Computed values

[r2SCAN+U] Bi2NiO8Os (#2): V/N = 14.3 Å^3/atom
[DFT (r2SCAN)] Ag8SrZn4 (#139): V/N = 17.8 Å^3/atom
[r2SCAN+rVV10] La4CuTe3 (Cmmm): V/N = 32.5 Å^3/atom
[r2SCAN+rVV10] IrS4Sn (#10): V/N = 20.4 Å^3/atom
[DFT (r2SCAN)] LiN4Pu2Sr (#63): V/N = 14.3 Å^3/atom
[r2SCAN+rVV10] Sr2BiTe (Cmcm): V/N = 36.7 Å^3/atom
[DFT (r2SCAN)] AlLa15Mg4 (#123): V/N = 33.4 Å^3/atom
[DFT (r2SCAN)] Ac2ScInO6 (P21/c): V/N = 14.3 Å^3/atom